Calculated properties

gallium aluminum oxide (GaAl3O6) in No. 8, H_i defect by the study of a defect (r²SCAN, against HSE06's band edges) → formation energy of the defect with the Fermi level at mid-gap, under growth conditions that favour it 1.01 eV
orthorhombic calcium bismuth tantalate, Cu_i defect by the study of a defect (r²SCAN, against HSE06's band edges) → formation energy of the defect with the Fermi level at mid-gap, under growth conditions that favour it 1.45 eV, Cu_i formation energy (EF at midgap, elemental Cu reference) 1.45 eV